cubic ordered InAs0.25P0.75 [P-43m], tin replacing phosphorus, alloy with ordered site occupancies
functional: r2SCAN+rVV10
nearest-neighbour Sn–In distance, charge state +1: 2.80 angstrom
Sn displacement from the ideal lattice site, charge state +1: 0.01 angstrom
nearest-neighbour Sn–In distance, charge state 0: 2.74 angstrom
Sn displacement from the ideal lattice site, charge state 0: 0.03 angstrom
nearest-neighbour Sn–In distance, charge state -1: 2.70 angstrom
Sn displacement from the ideal lattice site, charge state -1: 0.00 angstrom